Simulation summary

Calculations on the (001) surface plane of silver (Ag) (Fm-3m) (film thickness 6.1 Å) with GGA-PBEsol yield a nearest-neighbor distance averaged over all atoms of 2.841 Å, a geometric slab thickness excluding atomic radii of 3.982 Å and a closest atom–atom distance of 2.841 Å.
With GGA-PBEsol, we obtain for NaTlSb$_{2}$Te$_{4}$ (P-1) an a of 4.392 Å, a cell parameter along the b axis of 7.597 Å and a unit cell dimension c of 8.014 Å.
Calculations on a (010)-oriented film of barium aluminum arsenide Ba$_{2}$AlAs (film thickness ~8 Å, plane indexed on the ordered lattice, Ga replacing the outermost Al atoms) with DFT-LDA yield a DOS near E$_{F}$ (about ±0.2 eV) of 0.891 states/eV per atom.
Calculations on Ru substituting for Ta in potassium tantalum niobium oxide K$_{2}$TaNbO$_{6}$ (Fm-3m) (1/4 substitution) with RPBE yield a net spin magnetic moment per cell of 3 μB and a largest local spin magnetic moment μ$_{spin}$ of 1.398 μB.
With r2SCAN meta-GGA, we obtain for Co substituting for Ni in MnFeNi intermetallic (P3m1) (doped with 11.1% cobalt) an a of 2.632 Å, a unit cell dimension c of 6.142 Å and a relative change in volume per atom of 19.63 %.
Measurements on the (110) surface of CdTe (F-43m) find an ionisation energy of 5.78 eV ((110) face, photothreshold). With HSE06@PBE, we obtain for the (110) surface of zinc-blende CdTe (F-43m) (9.4 Å film) an E$_{vac}$ − E$_{VBM}$ of 5.73 eV.
With WC, we obtain for Si substituting for Al in Al$_{2}$Cu intermetallic (P-3m1) (1/18 substitution) a DOS near E$_{F}$ (about ±0.4 eV) of 0.272 states/eV per atom.
With optB88-vdW, we obtain for the (100) surface plane of sodium lead oxide Na$_{6}$PbO$_{5}$ (I4mm) (film thickness 11.7 Å) an E$_{vac}$ − E$_{VBM}$ of 3.85 eV.
Calculations on ordered Ta$_{0.5}$Nb$_{0.5}$B$_{2}$ (Immm) with revPBE yield a DOS near E$_{F}$ (about ±0.4 eV) of 0.330 states/eV per atom.
With GGA-PBE, we obtain for the (11-20) surface of BaSrO2 (R-3m) (7.6 Å film) a γ$_{surf}$ of 0.77 J/m².
Calculations on Sb substituting for Se in bismuth oxyselenide (Bi$_{2}$O$_{2}$Se) (I4/mmm) (1/5 substitution) with WC yield a calculated energy gap between occupied and unoccupied states of 0.000 eV.
Calculations on the calcium magnesium fluoride CaMgF$_{4}$ (P4/mmm) with GGA-PBEsol yield an average high-frequency dielectric constant of 2.270, a n$_{∞}$ (orientational average) of 1.507 and an optical birefringence (extraordinary minus ordinary) of 0.010.
With GGA-PBE, we obtain for a neutral Si vacancy (site 1 of 2) in SnGeSi2O8 (Imm2) (36-atom cell) (remark: doubtful: the moment doesn't fit the electron count, so bands are partly filled on this k-mesh) a calculated largest eigenvalue gap in the neighborhood of the Fermi level of 2.238 eV and a calculated energy gap between occupied and unoccupied states of 0.000 eV.
With PBE+D3(BJ), we obtain for a 2D sheet of Pt$_{3}$S$_{2}$Se$_{4}$ (C2/m) (1 ML) an EA of 4.36 eV.
With GGA-PBE, we obtain for a (100) film of In2AlN3 (about 10 Å thick (on the ordered crystal's own axes), with Sb for the outermost In) an E$_{vac}$ − E$_{VBM}$ of 4.97 eV.
Calculations on a 2D sheet of 2H-WSSe (layer count 3) with PET-MAD-S 1.6+D3(BJ) (machine-learned potential) yield a cleavage energy E$_{cl}$ of 0.49 J/m².